HSE06 predicts that C on N's site next to interstitial O in beta-Si3N4 (P63/m) (charge +2, spin 1/2, on the N site with 3 Si at a mean 1.73 Å, about C1 symmetry, nucleus: N with 1 C at 1.46 Å and 3 Si at 1.92 to 1.94 Å, 1.46 Å from the atom with the most spin) has a p-orbital spin population in the atom's PAW sphere of 0.005 electrons.
PBE0-D3(BJ)//ωB97X-D3(BJ) gives the product complex of the gas-phase protolysis MoH2Cp2 + N2H4 → MoH2(NH2NH)Cp + CpH (multiplicity = 1) (remark: not checked against measurements) an enthalpy relative to the separated reactants at 298 K of 92.1 kJ mol⁻¹.
r2SCAN+rVV10 gives a lone Ru adatom on Ti-terminated TiN(111) with nothing else adsorbed (without surface reaction) (remark: this method missed its lab check; the program warned about an electronic state; the slab's magnetism may be an artefact) a −E_ads, relative to the free atom (positive for stable adsorption) of 6.33 eV.
r2SCAN + Boltzmann transport with a constant relaxation time gives La₂Pd₂Pb (No. 127) (DFT-r2SCAN optimised crystal structure) (remark: this method missed its lab check on Hall coefficients for a constant mean free path; the mean Hall coefficient's sign depends on the scattering that is assumed) a 295 K ordinary Hall coeff. (low field, B along a, − for electrons, + for holes) of 2.49 ×10⁻¹⁰ m³/C, an ordinary Hall coefficient R_0 in the low-field limit (T = 295 K, H ∥ c, negative for electrons) of 0.236 ×10⁻¹⁰ m³/C and an orientationally averaged weak-field ordinary Hall coefficient at 295 K of 1.74 ×10⁻¹⁰ m³/C.
r²SCAN gives Sb replacing Si in C54 TiSi₂ (No. 70) (remark: not checked against measurements) an algebraically smallest eigenvalue of P_ij, the elastic dipole tensor (positive if the crystal expands) of 8.6 eV, a median of the three elastic dipole tensor eigenvalues (positive when the crystal tends to expand) of 9.1 eV and a maximum eigenvalue of the elastic dipole tensor P_ij (positive = expansive) of 9.9 eV.
r2SCAN-D4//ωB97X-D3(BJ) predicts that the gas-phase dissociative ionization e⁻ + Zn(SiH3) → Zn + SiH3⁺ + 2 e⁻ (remark: not checked against measurements) has a thermochemical onset at 0 K of 9.03 eV.
r2SCAN+rVV10 predicts that the etch step (*Si)3Si• + CF3I(g) → (*Si)3SiI + CF3(g) (the dangling bond taking I from CF3I) on Si(111), with one H on each top Si atom (1.15 nm² cell) has a vibrational zero-point correction to ΔE‡ with respect to the pre-reaction adsorption complex of -0.02 eV, a zero-point vibrational energy (ZPVE) contribution to the transition state energy relative to isolated reactants of -0.02 eV, a ZPE correction to E_ads (before reaction) of 0 eV and a ZPE correction to the reaction energy (separated reactants → separated products) of -0.02 eV.
r2SCAN+rVV10 gives adsorbed MoF₆ on a hydroxylated monoclinic HfO₂(1̄11) slab with 2.3 terminal OH, 2.3 bridging OH and 2.3 H₂O per square nanometre (molecular adsorption, coverage 0.76 nm⁻²) (remark: a bond of the surface opens) an adsorbate charge state from Bader charge analysis (net charge, electron gain negative) of -0.67 e and a vacuum energy level shift on adsorption of 0.60 eV.
optB88-vdW//rev-vdW-DF2 gives the elementary step Al(CH₃)Cl* + * → Al(CH₃)* + Cl* on Ru(0001) (remark: the same calculation in rev-vdW-DF2 missed its lab check) an activation barrier relative to the adsorbed reactant of 0.03 eV.
scalar-relativistic PBE0 gives an isolated neutral N–Lu atom pair (spin treatment: unrestricted, state: lowest found) (remark: unlike r2SCAN's) a number of unpaired electrons (n_α − n_β) at r = 0.2 Å of 2, a number of unpaired electrons (n_α − n_β) at r = 0.25 Å of 2, a number of unpaired electrons (n_α − n_β) at r = 0.3 Å of 2, a number of unpaired electrons (n_α − n_β) at r = 0.35 Å of 2, a number of unpaired electrons (n_α − n_β) at r = 0.4 Å of 2 and a number of unpaired electrons (n_α − n_β) at r = 0.45 Å of 2.
a collision-limit estimate on ωB97M(2)//PBE0-D3(BJ) with Lindemann falloff predicts that the gas-phase reaction CH2CNH → CH2CN + H (remark: not checked against measurements) has a log10(k_max / s⁻¹) at 300 °C in 100 Pa N₂, with k_max an upper bound on the rate constant of -12.2.
r2SCAN+rVV10 gives S-site Nb in free-standing 2H-WS₂ single layer (remark: not checked against measurements) a formation energy of the neutral defect with respect to body-centered cubic niobium and α-sulfur of 4.60 eV.
HSE06 predicts that O_i in a-In-Ga-Zn-O (In:Ga:Zn = 1:2:1) (at a site where it rests at charge 0 as a peroxide ion, with O bonded to In at 2.11 Å, Zn at 2.11 Å, and O bonded to Ga at 1.85 Å, In at 2.32 Å) (remark: a learned potential made the glass; not checked against measurements, and a related check on crystals missed; a single hole may be bound too weakly; one site in one model) has an effective U parameter (correlation energy) of -0.65 eV.
PBEsol gives Ca₂TiO₄ (Ruddlesden-Popper) (film orientation: (001), biaxial strain: -2%, space group: Pbca, axes: ideal Ruddlesden-Popper cell, a ≤ b) (remark: not checked against measurements) a lattice constant a of 3.737 Å, a lattice parameter b of 3.737 Å, a unit-cell dimension c of 12.065 Å, a V per formula unit of 84.27 Å^3 and an average cation–anion–cation bond angle between linked octahedra of 154.4 deg.
HSE06 predicts that a Mg interstitial defect in CuAu-I ordered InGaAs₂ (chemically ordered alloy, most stable configuration on the diffusion path) (remark: a rival form or path lies close; not checked against measurements) has a relaxation volume (charge state +2, electron reservoir at the VBM) of 22.7 Å^3 and a ΔV_rel (q = +2, E_F = E_C) of 56.0 Å^3.
r²SCAN predicts that an In atom (bonded to 5 O at 2.07 to 2.18 Å) (the lower in coupling of 2 such) in amorphous In-Ga-Zn-O (In:Ga:Zn = 3:2:1) (defect-free quenched configuration #1) (remark: such values missed their lab check, which had only other elements; a learned potential made the glass) has a nuclear quadrupole interaction constant C_Q(¹¹⁵In) of 176 MHz and an asymmetry parameter of the nuclear quadrupole interaction of 0.40.